1. CH2CHC(CCH)CHC* + O* → CHCHC(CCH)CHC* + OH* on Ru(10-15): r2SCAN+rVV10//rev-vdW-DF2 (remark: the same calculation in rev-vdW-DF2 missed its lab check) E_act vs. separately adsorbed reactants 1.80 eV
2. the reaction MoF5* + B* → MoF4* + BF* on Mo(110): optB88-vdW//rev-vdW-DF2 (remark: the same calculation in rev-vdW-DF2 missed its lab check; a lower path, on which other bonds change too, may exist) E_act vs. separately adsorbed reactants 1.15 eV
3. NH3* + I* → NH2* + HI* on Rh(111): rev-vdW-DF2 (remark: this method missed its lab check; only an estimate, as no saddle converged) E_act vs. separately adsorbed reactants 2.62 eV
4. the reaction HCOOH* + F* → HCOO* + HF* on Ir(111) precovered with 11.6 F per nm², 1.03 nm² cell: RPBE//rev-vdW-DF2 (remark: only an estimate, as no saddle converged) E_act vs. separately adsorbed reactants 0.66 eV, change in transition-state energy from the clean surface, with both energies relative to the gas 0.22 eV